First-principles data

## GaF3 (bulk) [R-3c], etch reaction GaF3(s) + 2 PEt3(g) → GaF3(PEt3)2(g)
HSE06-D3(BJ)//r2SCAN+rVV10 results
remark: only r2SCAN+rVV10 has a lab check's verdict
overall energy of reaction per atom etched: -0.13 eV

## bulk NiF2 [P42/mnm], etch reaction NiF2(s) + 2 PMe3(g) → NiF2(PMe3)2(g)
rev-vdW-DF2//r2SCAN+rVV10 results
remark: only r2SCAN+rVV10 has a lab check's verdict
overall energy of reaction per atom etched: -0.78 eV

## fluorine-terminated m-ZrO2(-111) with a F surface density of 18.0 nm⁻², reaction Zr* + 4 F* + Ga(NMe2)3(g) → Zr vacancy + ZrF3(NMe2)(g) + GaF(NMe2)2(g) at a top Zr atom (originally bonded to 6 F; already out on the surface, 6.4 Å from its lattice site), in a rebuilt form of the surface, 1.33 nm² cell
rev-vdW-DF2//r2SCAN+rVV10 results
remark: r2SCAN+rVV10 missed its lab check on which materials etch; the surface has many rebuilt forms, and lower ones may exist; the surface is metastable, as it has a lower form
overall energy of reaction per atom etched: 2.40 eV

## LiF (bulk) [Fm-3m], etch reaction LiF(s) + DME(g) → LiF(DME)(g) (DME = 1,2-dimethoxyethane)
rev-vdW-DF2//r2SCAN+rVV10 results
remark: only r2SCAN+rVV10 has a lab check's verdict
overall energy of reaction per atom etched: 1.61 eV

## 6-coordinate surface site on α-AlF3(01-12), reaction Al* + 3 F* + 3 CH4(g) → Al vacancy + Al(CH3)3(g) + 3 HF(g) at a top Al atom (originally bonded to 6 F), 1.92 nm² cell
HSE06-D3(BJ)//r2SCAN+rVV10 results
remark: r2SCAN+rVV10 missed its lab check on which materials etch
overall energy of reaction per atom etched: 10.88 eV

## β-ZrF4(100) decorated with a single ZrF4 unit, reaction Zr* + 4 F* + 3 Si(CH3)3(OCH3)(g) → ZrF(OCH3)3(g) + 3 SiF(CH3)3(g) at the added Zr atom (originally bonded to 6 F), 1.54 nm² cell
r2SCAN+rVV10 results
remark: this method missed its lab check on which materials etch
overall energy of reaction per atom etched: 1.75 eV

## (0001) LaF3 surface, reaction La* + 3 F* + 3 iPrOH(g) → La vacancy + La(OiPr)3(g) + 3 HF(g) at a top La atom (originally bonded to 9 F), 1.33 nm² cell
r2SCAN+rVV10 results
remark: this method missed its lab check on which materials etch
overall energy of reaction per atom etched: 8.24 eV

## amorphous HfOF2, reaction Hf* + 4 F* + Sn(acac)2(g) → Hf vacancy + HfF3(acac)(g) + SnF(acac)(g) at a top Hf atom (originally bonded to 6 F), 1.39 nm² cell
RPBE//r2SCAN+rVV10 results
remark: r2SCAN+rVV10 missed its lab check on which materials etch; one site of one small amorphous model
overall energy of reaction per atom etched: 0.25 eV

## CuCl (bulk) [F-43m], etch reaction CuCl(s) + Hdmae(g) → Cu(dmae)(g) + HCl(g) (dmae = 2-dimethylaminoethoxide)
r2SCAN+rVV10 results
overall energy of reaction per atom etched: 3.42 eV

## SnF4(001), reaction Sn* + 4 F* + 4 H2O(g) → Sn vacancy + Sn(OH)4(g) + 4 HF(g) at a top Sn atom (originally bonded to 6 F), 1.65 nm² cell
rev-vdW-DF2//r2SCAN+rVV10 results
remark: r2SCAN+rVV10 missed its lab check on which materials etch
overall energy of reaction per atom etched: 4.31 eV

## bulk MgF2 [P42/mnm], etch reaction MgF2(s) + 2 Hacnac(g) → Mg(acnac)2(g) + 2 HF(g) (acnac = 4-iminopent-2-en-2-olate)
RPBE//r2SCAN+rVV10 results
remark: only r2SCAN+rVV10 has a lab check's verdict
overall energy of reaction per atom etched: 2.45 eV

## bulk SrF2 [Fm-3m], etch reaction SrF2(s) + 2 iPrOH(g) → Sr(OiPr)2(g) + 2 HF(g)
r2SCAN+rVV10 results
overall energy of reaction per atom etched: 6.04 eV

## bulk CuCl2 [C2/m], etch reaction CuCl2(s) + iPrOH(g) → CuCl(OiPr)(g) + HCl(g)
r2SCAN+rVV10 results
overall energy of reaction per atom etched: 2.49 eV

## bulk HfF4 [C2/c], etch reaction HfF4(s) + H2O(g) → HfF3(OH)(g) + HF(g)
ωB97M-V//r2SCAN+rVV10 results
remark: only r2SCAN+rVV10 has a lab check's verdict
overall energy of reaction per atom etched: 3.22 eV

## bulk ZrF4 [C2/c], etch reaction ZrF4(s) + 2 CH3CN(g) → ZrF4(CH3CN)2(g)
r2SCAN+rVV10 results
overall energy of reaction per atom etched: 1.28 eV

## Cl-terminated (-111) surface of monoclinic HfO2 with 9.2 Cl atoms per nm², reaction Hf* + 4 Cl* + 3 CF3COOH(g) → Hf vacancy + HfCl(CF3COO)3(g) + 3 HCl(g) at a top Hf atom (originally bonded to 4 O and 3 Cl), 1.31 nm² cell
r2SCAN+rVV10 results
remark: this method missed its lab check on which materials etch; includes the strain of a crowded layer; may include a rearrangement of the surface
overall energy of reaction per atom etched: 1.44 eV